Computed values

| formula | symmetry | case | method | result |
|---|---|---|---|---|
| Ga₄Se₃S | P3m1 | - | PBE+D3(BJ) | lattice constant a 3.735 Å; unit-cell parameter c 15.83 Å |
| Pb₂Ge₅Si₅ | P3m1 | gallium dopant on a lead site (Ga_Pb) (site 2 of 2), on 1 of 6 sublattice sites | PBEsol | lattice constant a 4.040 Å; unit-cell parameter c 20.03 Å; average distance from the impurity site to the 3 nearest atoms 2.346 Å; change in average atomic volume -2.137 % |
| NiAs-type CrTe | - | bromine dopant on a tellurium site (Br_Te), doped with 8.33% bromine | r2SCAN | lattice constant a 4.123 Å; unit-cell parameter c 6.471 Å; average distance from the impurity site to the 6 nearest atoms 2.936 Å; change in average atomic volume 0.319 % |
| La2CuO4 | Cmce | Ag substituting for Cu, 1 in 4 | PBE | lattice constant a 5.575 Å; unit-cell parameter b 12.98 Å; unit-cell parameter c 5.763 Å; average distance from the impurity site to the 4 nearest atoms 2.169 Å; change in average atomic volume 6.370 % |